Zr₃TaN₄ (Pmm2, No. 25) | vdW-DF-C09 | electronic density of states near the Fermi level (within about 0.2 eV) 0.352 states/eV per atom
Ag₆InSn (Fm-3m, No. 225) | HSE | electronic density of states near the Fermi level (within about 0.2 eV) 0.216 states/eV per atom
nickel diselenide (NiSe₂) (P-3m1, No. 164), (0001) plane strained biaxially by -1.2% | r2SCAN+rVV10 | electronic density of states near the Fermi level (within about 0.2 eV) 0.432 states/eV per atom | mean magnitude of the group velocity on the Fermi surface 4.926 10⁵ m/s | energy relative to the unstrained structure 3.209 meV per atom | mean in-plane stress (negative in compression) -2.401 GPa
LaRuGeN (P4/nmm, No. 129) | r²SCAN | electronic density of states near the Fermi level (within about 0.2 eV) 0.348 states/eV per atom
TiSnTaSe₆ (P3m1, No. 156) | rev-vdW-DF2 | electronic density of states near the Fermi level (within about 0.2 eV) 0.363 states/eV per atom
Fe₅Ga (Cmmm, No. 65), (001) biaxial strain, ε_∥ = +1.6%, ε_⊥ = 0 | r2SCAN+rVV10 | electronic density of states near the Fermi level (within about 0.2 eV) 0.501 states/eV per atom | spin polarization near E_F -33.27 % | largest local magnetic moment (spin contribution) 2.868 μ_B
Rh₄Ni (I4/m, No. 87) | r²SCAN | electronic density of states near the Fermi level (within about 0.2 eV) 1.459 states/eV per atom
A15 V₃Au, (110) plane strained biaxially by +0.8% | r2SCAN+SOC | electronic density of states near the Fermi level (within about 0.2 eV) 1.633 states/eV per atom | energy relative to the unstrained structure 1.724 meV per atom | mean in-plane stress (negative in compression) 2.455 GPa
ordered CdS₀.₄Se₀.₂Te₀.₄ (C2/m, No. 12) | WC | electronic density of states near the Fermi level (within about 0.2 eV) 0.166 states/eV per atom
ScNbRu₄ (F-43m, No. 216), lattice parameters set to ScNbCo₄ values | HSE | electronic density of states near the Fermi level (within about 0.2 eV) 0.785 states/eV per atom
L12 Pt₃Cu (Pm-3m, No. 221) | LDA | electronic density of states near the Fermi level (within about 0.2 eV) 0.888 states/eV per atom
MoPt₄ (I4/m, No. 87), (001) biaxial strain, ε_∥ = +1%, ε_⊥ = 0 | mBEEF | electronic density of states near the Fermi level (within about 0.2 eV) 0.899 states/eV per atom | energy relative to the unstrained structure 5.744 meV per atom | mean in-plane stress (negative in compression) 6.327 GPa
Ca₂InCuP₂ (P-6m2, No. 187), lattice parameters set to Ca₂AuCuP₂ values | r²SCAN | electronic density of states near the Fermi level (within about 0.2 eV) 0.426 states/eV per atom
Sr₂IrZn (R3m, No. 160) | r2SCAN+rVV10+SOC | electronic density of states near the Fermi level (within about 0.2 eV) 0.727 states/eV per atom
TiNi₂Al₃ (P4/mmm, No. 123) | GGA-PBEsol | electronic density of states near the Fermi level (within about 0.2 eV) 0.558 states/eV per atom | unscreened plasma energy averaged over polarisation directions 4.345 eV | ab-plane unscreened plasma frequency 4.602 eV | Drude ħω_p (c-axis component) 3.780 eV | direction-averaged ρλ 11.88 10⁻¹⁶ Ω m² | basal-plane resistivity scaling figure of merit (ρ_0λ) 9.994 10⁻¹⁶ Ω m²
Ti2Nb2VN5 (P3m1) | LDA | electronic density of states near the Fermi level (within about 0.2 eV) 0.514 states/eV per atom